With r2SCAN+rVV10//rev-vdW-DF2, we obtain for a layer of CO adsorbed on the nitrogen-terminated (10-11) face of epsilon-TaN (A = 1.12 nm²) (remark: not checked against measurements) a mean adsorption energy per adsorbate (negative if bound) (0.9 per nm²) of -2.15 eV, a mean adsorption energy per adsorbate (negative if bound) (3.6 per nm²) of -1.89 eV, a mean adsorption energy per adsorbate (negative if bound) (5.4 per nm²) of -1.69 eV, a mean adsorption energy per adsorbate (negative if bound) (7.1 per nm²) of -1.56 eV, a mean adsorption energy per adsorbate (negative if bound) (8.9 per nm²) of -1.40 eV and a mean adsorption energy per adsorbate (negative if bound) (10.7 per nm²) of -1.26 eV.